First-principles data

Ca3SiO (space group Imma, No. 74), biaxial ε_∥ = -1%, (001) plane
functional: DFT-PBEsol
min. optical phonon freq. at Γ (imag. as negative): 19.26 cm^-1

Hg4CdSeTe4 (space group R3m, No. 160)
functional: DFT-r2SCAN
min. optical phonon freq. at Γ (imag. as negative): 15.39 cm^-1

HfSeTe (space group P3m1, No. 156), uniaxially strained by +1.2% along [11-20]
functional: rVV10
min. optical phonon freq. at Γ (imag. as negative): 17.09 cm^-1

ordered Sn0.75Ge0.25O2 (space group Pmmm, No. 47)
functional: DFT-HSE06
min. optical phonon freq. at Γ (imag. as negative): 90.58 cm^-1

Mg2SeI2 (space group P-3m1, No. 164)
functional: PET-OMAD-S+D3(BJ) (machine-learned potential)
min. optical phonon freq. at Γ (imag. as negative): 53.81 cm^-1
direction-averaged lattice contribution to the thermal conductivity at 300 K: 2.823 W/mK
κ_ph(300 K) perpendicular to the c axis: 3.730 W/mK
phonon thermal conductivity along the c-axis at 300 K: 1.010 W/mK
κ_l,avg (300 K, no isotope scattering): 2.837 W/mK

SrHfO3 (space group R-3, No. 148), biaxial ε_∥ = +1%, (0001) plane
functional: DFT-PBEsol
min. optical phonon freq. at Γ (imag. as negative): 113.2 cm^-1
average high-frequency dielectric constant: 3.947
mean long-wavelength refractive index: 1.987
Δn (n_e − n_o): -0.109

AuPt2Zn (space group I-4m2, No. 119), biaxial ε_∥ = -3%, (001) plane
functional: MACE-MPA-0 (machine-learned potential)
min. optical phonon freq. at Γ (imag. as negative): 63.99 cm^-1

Cs4BeAs2 (space group R-3m, No. 166)
functional: SG4
min. optical phonon freq. at Γ (imag. as negative): 31.43 cm^-1

ordered CdSe0.5Te0.5 (space group I-42d, No. 122), 1.5 GPa
functional: DFT-r2SCAN
min. optical phonon freq. at Γ (imag. as negative): 34.37 cm^-1

W2IrNi (space group Pmm2, No. 25), uniaxially strained by +1.5% along [100]
functional: DFT-PBEsol
min. optical phonon freq. at Γ (imag. as negative): 94.59 cm^-1

IrGaS (space group Pmn21)
functional: MACE-MPA-0 (machine-learned potential)
min. optical phonon freq. at Γ (imag. as negative): 77.99 cm^-1

CdHgZn3Te5 (space group Imm2, No. 44)
functional: Stillinger-Weber (force field)
min. optical phonon freq. at Γ (imag. as negative): 34.11 cm^-1

Zr2Zn3Ge (space group Pmm2, No. 25)
functional: MACE-MPA-0 (machine-learned potential)
min. optical phonon freq. at Γ (imag. as negative): 65.47 cm^-1

InHgBi2As2 (space group Pm, No. 6)
functional: DFT-r2SCAN
min. optical phonon freq. at Γ (imag. as negative): 41.08 cm^-1

rock-salt ZrN, biaxial ε_∥ = -1.6%, (111) plane
functional: DFT-PBEsol
min. optical phonon freq. at Γ (imag. as negative): 513.1 cm^-1

Mg2Y (space group P6/mmm, No. 191)
functional: DFT-PBEsol
min. optical phonon freq. at Γ (imag. as negative): 98.92 cm^-1
phonon-induced electrical resistivity parallel to the basal plane at 300 K: 23.84 micro-ohm cm
phonon-limited resistivity along the c axis at 300 K: 15.14 micro-ohm cm
electron-phonon mass enhancement parameter λ: 0.332
electron mean free path λ (300 K): 7.276 nm

Sn3S2Se2Te2 (space group P3m1)
functional: r2SCAN+rVV10
min. optical phonon freq. at Γ (imag. as negative): 18.20 cm^-1

VS2 (space group Pa-3, No. 205)
functional: DFT-r2SCAN
min. optical phonon freq. at Γ (imag. as negative): 153.7 cm^-1

Cu5Ag (space group P-6m2, No. 187)
functional: DFT-PBEsol
min. optical phonon freq. at Γ (imag. as negative): 47.51 cm^-1
phonon-induced electrical resistivity parallel to the basal plane at 300 K: 2.727 micro-ohm cm
phonon-limited resistivity along the c axis at 300 K: 2.805 micro-ohm cm
electron-phonon mass enhancement parameter λ: 0.176
electron mean free path λ (300 K): 27.99 nm

PbSi3C6 (space group Cm, No. 8), 10 GPa
functional: DFT-r2SCAN
min. optical phonon freq. at Γ (imag. as negative): 108.0 cm^-1

PbSnSSe (space group P2/m, No. 10), uniaxially strained by -0.5% along [100]
functional: DFT-PBEsol
min. optical phonon freq. at Γ (imag. as negative): -46.40 cm^-1

ordered GaTe0.125Se0.875 (space group P3m1, No. 156), uniaxially strained by +1.5% along [11-20]
functional: r2SCAN+D3(BJ)
min. optical phonon freq. at Γ (imag. as negative): 11.24 cm^-1

ZnO (space group R3m)
functional: MACE-MPA-0 (machine-learned potential)
min. optical phonon freq. at Γ (imag. as negative): 57.37 cm^-1

Ga5Al2PAs6 (space group R3m, No. 160)
functional: DFT-r2SCAN
min. optical phonon freq. at Γ (imag. as negative): 37.50 cm^-1

MgCu2SiSeTe3 (space group Cm), +0.75% biaxial strain in the (001) plane
functional: DFT-HSE06
min. optical phonon freq. at Γ (imag. as negative): 52.70 cm^-1

TaWCN (space group Pmn21, No. 31)
functional: DFT-PBEsol
min. optical phonon freq. at Γ (imag. as negative): 122.8 cm^-1
electron-phonon mass enhancement parameter λ: 0.323
electron mean free path λ (300 K): 7.814 nm

ScIn3AlN5 (space group R3m), +3% uniaxial strain along [1-100]
functional: DFT-HSE06
min. optical phonon freq. at Γ (imag. as negative): 56.51 cm^-1

SrAl2Bi2 (space group P63/mmc, No. 194)
functional: DFT-r2SCAN
min. optical phonon freq. at Γ (imag. as negative): 30.87 cm^-1

orthorhombic LaGaO3
functional: DFT-PBEsol
min. optical phonon freq. at Γ (imag. as negative): 75.13 cm^-1
average high-frequency dielectric constant: 5.076
mean long-wavelength refractive index: 2.253

ZrTi2S2Se4 (space group P3m1, No. 156)
functional: rVV10
min. optical phonon freq. at Γ (imag. as negative): 24.29 cm^-1

Al2GaB2P5 (space group Cm), +1.5% uniaxial strain along [010]
functional: DFT-r2SCAN
min. optical phonon freq. at Γ (imag. as negative): 111.5 cm^-1

NbSTe (space group P3m1, No. 156)
functional: r2SCAN+rVV10
min. optical phonon freq. at Γ (imag. as negative): 20.47 cm^-1